{"compound": "monoclinic HfO2", "space_group": "P21/c", "system": "Ni_Hf, charge +2, spin 1, about C1 symmetry, nucleus: Hf with 7 O at 2.02 to 2.33 Å, 2.33 Å from the atom with the most spin", "method": "PBEsol on HSE06 geometries", "remark": "hardly checked against measurements for such a metal; a lower, rearranged state exists; the isotropic part lacks core polarization", "isotropic ¹⁷⁷Hf hyperfine coupling a [MHz]": -10.7, "axial ¹⁷⁷Hf hyperfine coupling b (A∥ = a + 2b) [MHz]": 0.42}
{"compound": "monoclinic B4C", "space_group": "Cm", "system": "Ni_i, with the pure elements as reservoirs", "method": "rev-vdW-DF2 with HSE06 band edges", "remark": "a lower state may be missing; not checked against measurements", "formation energy with Fermi level in mid gap [eV]": 2.55, "most stable charge with Fermi level in mid gap [e]": 0.00}
{"compound": "TS of the silylation GeCl4(g) + SiHCl3(g) → GeCl3SiCl3(g) + HCl(g)", "system": "singlet path", "method": "ωB97X-D3(BJ)", "H-Cl distance (forming bond) [Å]": 1.67, "H-Cl Mayer bond order (forming bond)": 0.33}
{"compound": "substrate-free ZrO2 film with a thickness of 6 cation layers, cut parallel to the (100) plane of the polar Pca21 crystal", "system": "polar axis c, 1×2 cell, bare, doped with 2 Y for Zr and 1 O vacancy per 51 Å² cell, dopants in the second cation layer", "method": "one-shot HSE06 on r2SCAN+rVV10 orbitals and geometries", "remark": "not checked against measurements; the doped film is only metastable; the k-mesh can miss a band edge", "ionisation energy (face near the dopants) [eV]": 7.95, "ionisation energy (far face) [eV]": 8.35, "electron affinity (face near the dopants) [eV]": 2.97, "electron affinity (far face) [eV]": 3.37, "calculated band gap (counting any surface states) [eV]": 4.97}
{"compound": "Zr-site Ru in amorphous Zr41Si11N48", "system": "mean over sites", "method": "r2SCAN", "remark": "not checked against measurements; a learned potential made the glass; some hops don't start from their lowest state; some hops differ from the host atom's; sites were chosen for an easy hop of the host's atom", "binding energy to a neighbouring Zr vacancy (positive if they attract) [eV]": -0.61}
{"compound": "amorphous InGaZnO4", "system": "Ga atom (bonded to 4 O at 1.83 to 1.88 Å), defect-free, quenched sample 4", "method": "HSE06 on r2SCAN geometries", "remark": "such values missed their lab check; a learned potential made the glass", "quadrupole coupling C_Q of ⁷¹Ga [MHz]": 16.1}
{"compound": "corundum-type Ga2O3", "system": "B_i", "method": "HSE06", "remark": "a lower state may be missing; the host's gap may be too narrow; this method missed its lab check", "transition level above valence band (+3/+1) [eV]": 4.38, "transition level below conduction band (+3/+1) [eV]": 0.26}
{"compound": "α-In2Se3-type monolayer of In2S3 in its polar form", "system": "the polar form is taken with its fourfold metal below and sixfold above, in an applied vertical field D/ε0, positive upward, atoms held fixed, steps are vacuum above minus below, without the applied field's own drop", "method": "r2SCAN+rVV10", "remark": "not checked against measurements", "electrostatic potential step at -2 V/nm [mV]": -3172.9, "electrostatic potential step at -1 V/nm [mV]": -2406.1, "electrostatic potential step at -0.4 V/nm [mV]": -1945.8, "electrostatic potential step at 0 V/nm [mV]": -1639.0, "electrostatic potential step at 0.4 V/nm [mV]": -1332.0, "electrostatic potential step at 1 V/nm [mV]": -871.3}
{"compound": "Mg–Cd pair (neutral atoms, isolated)", "system": "lowest electronic state found, classical scattering by the repulsive part of the potential, Mg striking Cd at rest, by laboratory energy", "method": "scalar-relativistic r2SCAN", "remark": "not checked against measurements", "nuclear stopping cross section (at 122 eV) [eV Å²]": 131, "nuclear stopping cross section (at 365 eV) [eV Å²]": 236, "nuclear stopping cross section (at 1216 eV) [eV Å²]": 386, "nuclear stopping cross section (at 3649 eV) [eV Å²]": 552}
{"compound": "Ni adatom on freestanding pristine h-BN monolayer, biaxially stretched by 4%", "method": "RPBE on r2SCAN+rVV10 geometries", "remark": "not checked against measurements", "barrier to pass through the sheet from where it lands [eV]": 4.20}
{"compound": "alpha-quartz O2Si", "space_group": "P3221", "system": "Y_Si, in its lowest form at each charge", "method": "DD-r2SCAN", "remark": "the supercell may bias an open shell's anisotropy; not checked against measurements", "lowest principal value of the elastic dipole (positive if it expands the crystal) (charge 0) [eV]": -2.3, "middle principal value of the elastic dipole (positive if it expands the crystal) (charge 0) [eV]": 3.1, "highest principal value of the elastic dipole (positive if it expands the crystal) (charge 0) [eV]": 13.1}
{"compound": "NiAs-type PbPt", "system": "r2SCAN structure", "method": "r2SCAN+SOC + Boltzmann transport with a constant mean free path", "remark": "the same calculation in r2SCAN missed its lab check; the mean Hall coefficient's sign depends on the scattering that is assumed", "ordinary weak-field Hall coefficient at 295 K (negative if electron-like) (field along a) [×10⁻¹⁰ m³/C]": -0.448, "ordinary weak-field Hall coefficient at 295 K (negative if electron-like) (field along c) [×10⁻¹⁰ m³/C]": -0.688, "ordinary weak-field Hall coefficient at 295 K (negative if electron-like) (averaged over directions) [×10⁻¹⁰ m³/C]": -0.528}
{"compound": "oxidative addition Pt(CH3)2(g) + H2O(g) → PtH(CH3)2(OH)(g)", "method": "transition-state theory with Eckart tunneling on PW6B95-D3(BJ)//ωB97X-D3(BJ)", "remark": "the same calculation in ωB97M-V missed its lab check on rates; may be far slower at low pressure", "log10 of the rate constant in cm³ molecule⁻¹ s⁻¹ (100 °C, high-pressure limit)": -24.5, "log10 of the rate constant in cm³ molecule⁻¹ s⁻¹ (200 °C, high-pressure limit)": -22.0, "log10 of the rate constant in cm³ molecule⁻¹ s⁻¹ (300 °C, high-pressure limit)": -20.4, "log10 of the rate constant in cm³ molecule⁻¹ s⁻¹ (400 °C, high-pressure limit)": -19.2}
{"compound": "bare Mo(110)", "system": "O atom (in C4O4W; bonded to C) of the adsorbed product of the step W(CO)5* → W(CO)4* + CO* (earlier: W(CO)6 dissociates at its bond to CO), coverage 0.89 per nm²", "method": "RPBE ΔSCF on r2SCAN+rVV10 geometries", "remark": "its lab check passed, but had no case like this; the product may have lower forms; a charge-transfer final state, so the main line may lie higher", "core-level O 1s binding energy (from the Fermi level, calibrated to one measured line) [eV]": 532.17}
{"compound": "the reaction SiCl2OH* → SiClOH* + Cl* on Ru/Si-terminated CsCl-type RuSi(110)", "method": "RPBE//rev-vdW-DF2", "remark": "not checked against measurements", "reaction energy (each species adsorbed separately) [eV]": 0.47}
{"compound": "adsorbed SiH3N(CH3)2 on Si-terminated Mo5Si3(110)", "method": "r2SCAN+rVV10//rev-vdW-DF2", "remark": "the same calculation in rev-vdW-DF2 missed its lab check; some starts fell apart, so it may be short-lived", "adsorption energy (negative if bound) [eV]": -1.64, "formation energy (against CH4(g), NH3(g), SiH4(g) and H2(g)) [eV]": 0.21}
{"compound": "Si_W in free-standing monolayer 2H-WS2", "method": "rev-vdW-DF2", "remark": "a lower bound, as the guest's own compounds aren't counted; not checked against measurements", "formation energy when neutral (W-rich, with Si from diamond-structure Si) [eV]": 4.18, "formation energy when neutral (S-rich, with Si from diamond-structure Si) [eV]": 1.69}
{"compound": "amorphous multicomponent oxide with In, Ga and Zn cations in a mole ratio of 1:3:2", "system": "O atom (bonded to 1 In, 1 Ga and 1 Zn; 2.70 Å from the defect) at interstitial H (charge -1; as H on metal; nearest metals Zn at 1.7 Å, Zn at 1.7 Å, Zn at 2.4 Å, Zn at 3.1 Å and In at 3.1 Å)", "method": "HSE06 on r2SCAN geometries", "remark": "such values missed their lab check; a learned potential made the glass; usually not the lowest form at this charge", "quadrupole coupling C_Q of ¹⁷O [MHz]": 4.44}
{"compound": "adsorbed SF4 on unpassivated Si(100) with a p(2×2) buckled-dimer reconstruction", "system": "coverage 0.85 per nm², intact", "method": "r2SCAN+rVV10", "remark": "at best metastable, as a reacted form is lower in r2SCAN+rVV10", "net Bader charge on the adsorbate [e]": -1.01, "vacuum level shift on adsorption [eV]": 0.63}
{"compound": "the reaction Ta(CH3)2Cl* → Ta(CH3)2* + Cl* on Si-terminated TaSi2(10-12)", "method": "harmonic transition-state theory on optB88-vdW//rev-vdW-DF2", "remark": "the same calculation in rev-vdW-DF2 missed its lab check on barriers", "log10 of the backward rate constant in s⁻¹ (300 °C, per site at unit coverages)": 9.6}
{"compound": "gaseous MoO(NMe2)⁻", "system": "triplet, anion of: (dimethylamido)oxomolybdenum", "method": "ωB97M-V//ωB97X-D3(BJ)", "remark": "the singlet is spin-contaminated, so the true gap is probably about twice this", "electronic energy of the singlet relative to the triplet [eV]": 0.36}
{"compound": "SiH2Br2/MoSi2(10-11) (hexagonal phase, Si termination)", "method": "rev-vdW-DF2", "remark": "this method missed its lab check", "adsorption energy (negative if bound) [eV]": -0.49, "formation energy (against HBr(g), SiH4(g) and H2(g)) [eV]": -2.01}
{"compound": "AlN", "system": "Mo_Al", "method": "HSE06", "zero phonon line (hole capture at charge 0) [eV]": 3.76, "relaxation energy (hole capture at charge 0) [eV]": 0.75, "mean phonon energy (hole capture at charge 0) [meV]": 88, "lower bound on the Huang Rhys factor (hole capture at charge 0)": 8.5, "classical barrier to nonradiative capture (hole capture at charge 0) [eV]": 3.01, "emission peak if radiative (hole capture at charge 0) [eV]": 3.01}
{"compound": "clean Cu(111)", "system": "reaction [C6H12S]H* + RuO4 → [C6H12S]ORuO2(OH)* at a full inhibitor layer of hexanethiol (bound by HexSH → C6H13S* + ½ H2; 6.1 per nm²), 1.48 nm² cell, gas at 10 Pa", "method": "transition-state theory on optB88-vdW//r2SCAN+rVV10", "remark": "not checked against measurements; from a constrained structure, not a true saddle; other bonds change too; the top may be a constrained point on the way into the layer; with estimated vibrations", "log10 of the net rate per site in s⁻¹, ignoring competing reactions (150 °C)": -12.7, "log10 of the net rate per site in s⁻¹, ignoring competing reactions (250 °C)": -10.2, "log10 of the net rate per site in s⁻¹, ignoring competing reactions (350 °C)": -8.4}
{"compound": "4L-MoS2 in the AbA-BcB-AbA-BcB configuration", "system": "sites lettered from the bottom, anions in capitals, doped by two symmetric gates, carriers at 300 K, atoms held fixed", "method": "LDA", "remark": "not checked against measurements", "share of the carriers on layer 3 from the bottom with 1×10¹³ holes per cm²": 0.35, "share of the carriers on layer 4 from the bottom with 1×10¹³ holes per cm²": 0.11, "share of the carriers on layer 1 from the bottom with 0.3×10¹³ holes per cm²": 0.11, "share of the carriers on layer 2 from the bottom with 0.3×10¹³ holes per cm²": 0.44, "share of the carriers on layer 3 from the bottom with 0.3×10¹³ holes per cm²": 0.36, "share of the carriers on layer 4 from the bottom with 0.3×10¹³ holes per cm²": 0.10}
{"compound": "the reaction CH3CH2CH2CH* → CH3CH2CH2C* + H* on Si-terminated HfSi(210) (axes b < c < a)", "method": "optB88-vdW//rev-vdW-DF2", "remark": "the same calculation in rev-vdW-DF2 missed its lab check", "activation barrier from the adsorbed reactant [eV]": 1.13}
{"compound": "gas-phase ion-pair dissociation e⁻ + PtBr2 → PtBr⁺ + Br⁻ + e⁻", "method": "B2GP-PLYP-D3(BJ)//ωB97X-D3(BJ)", "remark": "not checked against measurements", "thermochemical threshold energy at 0 K [eV]": 9.14}
{"compound": "reaction AlH(CH3)2* → AlH(CH3)* + CH3* on Al/Ni-terminated NiAl(110) precovered with 8.5 CO per nm²", "system": "0.94 nm² cell", "method": "harmonic transition-state theory on rev-vdW-DF2", "remark": "this method missed its lab check on clean surfaces' barriers; any barrier to entering the layer is left out", "log10 of the reaction probability per collision from the gas (300 °C, if the layer doesn't block it)": -3.9}
{"compound": "gas-phase silyl group transfer between Ir(CH2CHCH2)(CO)3 and SiH4 producing Ir(SiH3)(CO)3 and CH3CHCH2", "method": "PW6B95-D3(BJ) on a saddle from the learned potential OrbMol-v2", "remark": "not checked against measurements; DFT didn't confirm this saddle", "transition-state electronic energy relative to the separated reactants (singlet path, step 1 of 2) [kJ/mol]": 40.4}
{"compound": "Si dangling bond (backed by one Ge, one O and one Si) near the interface of HfO2/SiO2 on Si0.75Ge0.25(001) strained to Si", "system": "0.6 Å into the Si0.75Ge0.25 from interface 1, the upper (001) face of Si0.75Ge0.25 against SiO2, total charge 0, reaction: Si-H + NH3 → Si-NH2 + H2", "method": "RPBE", "remark": "one path at one site in one model; an end point may not be fully relaxed; the products have a lower arrangement; not checked against measurements", "reverse barrier [eV]": 0.94, "reaction energy (final less initial state) [eV]": 2.80}
{"compound": "cubic Ir", "space_group": "Fm-3m", "system": "freestanding (111) thin film (t = 0.67 nm), 3 atomic layers, with 7.8 H atoms/nm² adsorbed in an ordered layer on the top face, 300 K, current along [10-1]", "method": "RPBE on rescaled r2SCAN geometries", "remark": "not checked against measurements", "ballistic conductance per width [G₀/nm]": 12.9, "ballistic conductance per cross-sectional area [×10¹⁵ S/m²]": 1.49, "ratio to the bulk's ballistic conductance per area": 0.747, "ratio to the bulk's conductivity (at the same constant relaxation time)": 0.583, "ratio to the clean film's ballistic conductance (along the same crystal direction)": 0.718}
{"compound": "clean (100) surface of MgO following HBr adsorption to a coverage of 8.5 molecules/nm²", "system": "1.41 nm² cell", "method": "r2SCAN+rVV10", "remark": "a rebuilt layer, which a real surface needn't reach", "shift of the vacuum level from the unmodified surface (against the potential deep in the slab) [eV]": 2.38}